First-principles data

formula & space group & system & method & remark & result \\
\hline
Sr$_{2}$LuAsO$_{6}$ & C2/m, no. 12 & - & HLE16 & - & average ε$_{∞}$ 3.608; n$_{avg}$ (long-wavelength limit, mean over directions) 1.900 \\
Ti$_{2}$Ta$_{2}$N$_{3}$ & I4/mmm, no. 139 & - & DFT (PBEsol) & - & atomic volume 11.1 Å3/atom \\
MoP$_{2}$ (molybdenum diphosphide) & Pa$\bar{3}$, no. 205 & - & MACE-MPA-0 (machine-learned potential) & - & θ$_{D}$^el 206.8 K \\
C$_{5}$FeO$_{5}$ & C2/c, no. 15 & (001) biaxial strain, ε = +2% & GW (G₀W₀@r2SCAN) & - & calculated smallest direct gap 6.439 eV \\
ZrTiSe$_{2}$Te$_{2}$ & P$\bar{3}$m1, no. 164 & - & r2SCAN+D3(BJ) & - & density of states N(E) averaged over approximately E$_{F}$ ± 0.2 eV 0.259 states/eV per atom \\
CdGa4Sb4Se & R3m & +0.8% biaxial strain in the (0001) plane & N12 & - & atomic volume 29.0 Å3/atom \\
V$_{5}$MnSi$_{2}$ & P$\bar{4}$m2, no. 115 & +1.5% [001] uniaxial strain & DFT (r2SCAN) & - & density of states N(E) averaged over approximately E$_{F}$ ± 0.2 eV 0.614 states/eV per atom; E$_{strain}$ 3.510 meV per atom; σ (uniaxial, tension positive) 6.094 GPa \\
TaNbN$_{2}$ & P$\bar{3}$m1, no. 164 & (11$\bar{2}$0) biaxial strain, ε = +0.75% & optB88-vdW & - & atomic volume 11.1 Å3/atom \\
BaCd3O4 & Cmmm & on the lattice of BaSr3O4 & hybrid DFT (HSE06) & doubtful & calculated smallest direct gap 0.646 eV \\
Mn$_{3}$N$_{2}$ (manganese(II) nitride) & I4/mmm, no. 139 & (001) biaxial strain, ε = -1% & DFT (PBEsol) & not the ground state & E$_{strain}$ 2.761 meV per atom; half-trace of the in-plane stress tensor (compression negative) -4.636 GPa \\
Cd2NF & I41/amd & - & hybrid DFT (HSE06) & doubtful: it includes the strain energy of another functional's geometry & formation energy per atom -0.51 eV atom⁻¹ \\
BaMgSeSO8 & R3 & at 10 GPa & hybrid DFT (HSE06) & - & calculated bandgap 6.79 eV \\
Hf$_{4}$CO & Cmmm, no. 65 & - & hybrid DFT (HSE06) & - & formation energy per atom -1.23 eV atom⁻¹ \\
InGa$_{5}$B$_{2}$As$_{8}$ & R3m, no. 160 & - & PET-OMat-S (machine-learned potential) & - & wavenumber of the lowest-lying optical phonon at the Brillouin zone centre (negative if imaginary) 29.26 1/cm \\
W$_{6}$SeS$_{3}$ & Amm2, no. 38 & - & GFN1-xTB (tight binding) & - & density of states N(E) averaged over approximately E$_{F}$ ± 0.2 eV 0.672 states/eV per atom \\
Ag$_{3}$CuS$_{2}$ & I4$_{1}$/a, no. 88 & - & r2SCAN+D4 & - & optical absorption threshold at 10 per micron 2.082 eV; reflectivity R(λ = 589 nm) 34.58 %; index of refraction at 589 nm 3.781; extinction coefficient k at 589 nm 0.512; index of refraction at 193 nm 1.744; extinction coefficient k at 193 nm 1.702 \\